First-principles data

Compound & System & Functional & Remark & Result \\
\hline
CsCl-type IrAl(110) + 7.9 O/nm² (random deposition, annealed) & mean value from 2 model surfaces, 101 Å² per periodic surface cell & r²SCAN & - & mean length of the Al–O bonds joining the added atoms to the substrate 1.79 Å; mean length of the Ir–O bonds joining the added atoms to the substrate 2.19 Å \\
CsCl-type RuAl(110) with an ordered adlayer of one O atom per primitive surface cell & primitive surface unit cell & r²SCAN & the layer's order was imposed & mean length of the Al–O bonds joining the added atoms to the substrate 1.80 Å; mean length of the Ru–O bonds joining the added atoms to the substrate 2.14 Å \\